First-principles data

Formula; Symmetry; System; Functional; Remark; Substitution energy [eV]
hexagonal CuAuV4C2; P-6m2; platinum dopant on a copper site, sublattice concentration 1/4; PBEsol; -; -1.7
calcium titanate-type Al2MgO4; -; rhodium dopant on an aluminum site, sublattice concentration 1/12; PBEsol; -; 6.2
tetragonal RuCoSrGe2; I-4m2; platinum dopant on a cobalt site, sublattice concentration 1/5; r2SCAN; -; -1.6
tetragonal La4Si2Sb; I-42d; copper dopant on a silicon site, sublattice concentration 1/8; r2SCAN+SOC; -; 1.9
orthorhombic VMgO3; Cmcm; molybdenum dopant on a vanadium site, sublattice concentration 1/6; r2SCAN+rVV10; -; 3.1
hcp Al; P63/mmc; Ga substituting for Al, 1 in 48; r2SCAN+SOC; -; 0.2
orthorhombic CuSiO3; Pmma; germanium dopant on an oxygen site (2-fold site), sublattice concentration 1/24; r2SCAN+D3(BJ); not the ground state; 7.4
tetragonal VLaO4; I41/amd; tantalum dopant on a lanthanum site, sublattice concentration 1/6; LDA; doubtful: it includes the strain energy of another functional's geometry; 5.4
cubic RhRb3H6; Fm-3m; cesium dopant on a rubidium site (6-fold site), sublattice concentration 1/12; PBEsol; -; 0.1
tetragonal Ga2V2Nb; P4/mbm; titanium dopant on a vanadium site, sublattice concentration 1/12; PET-OMat-S (machine-learned potential); -; -0.5
A15 Cr; -; substitutional zirconium (12-fold site), sublattice concentration 1/32; HSE06; -; 2.6
Zr2NiSi2; C2/m; In substituting for Si (4-fold site), 1 in 12; HSE06; -; 2.0
Ti3Ag3S8; R-3m; Nb substituting for Ti, 1 in 6; HSE06; -; 0.8
orthorhombic CuAu2Pd5; Pbam; nickel dopant on a palladium site (site 3 of 3), sublattice concentration 1/20; r2SCAN; -; 0.3
triclinic GaRbBr6; P1; sulfur dopant on a bromine site (site 3 of 6), sublattice concentration 1/18; PBEsol; -; 2.4
rhombohedral Ga4In3P5As2; R3m; silicon dopant on a gallium site (site 3 of 4), sublattice concentration 1/12; LDA; doubtful: it includes the strain energy of another functional's geometry; 1.2
fcc Pt; -; substitutional antimony, sublattice concentration 1/27; SevenNet-0 (machine-learned potential); -; -0.8
monoclinic GeSi7; P2/c; phosphorus dopant on a germanium site, sublattice concentration 1/4; MS-PBEl; doubtful: it includes the strain energy of another functional's geometry; 0.3
orthorhombic SnTiBa2O6; Amm2; strontium dopant on a barium site, sublattice concentration 1/6; MACE-MPA-0 (machine-learned potential); -; -0.2
Ba3Zn2Sn2; C2/m; Sr substituting for Ba (8-fold site), 1 in 12; r2SCAN+SOC; doubtful: it includes the strain energy of another functional's geometry; 0.0
rock-salt MgSe; Fm-3m; tin dopant on a magnesium site, sublattice concentration 1/27; HSE06; -; 2.5
tetragonal Ga3Fe; P42/mnm; bismuth dopant on an iron site, sublattice concentration 1/8; SevenNet-l3i5 (machine-learned potential); -; 3.1
SrMgInAl2; Imm2; Ba substituting for Sr, 1 in 9; PBEsol; -; -0.1
hexagonal Ni2Si3; P63/mmc; aluminum dopant on a nickel site, sublattice concentration 1/12; SevenNet-l3i5 (machine-learned potential); -; 1.7